First-principles data

| compound | symmetry | functional | net spin moment [μ_B/atom] |
|---|---|---|---|
| NpAs2 (neptunium diarsenide) | P4/nmm | DFT-LDA | 0.96 |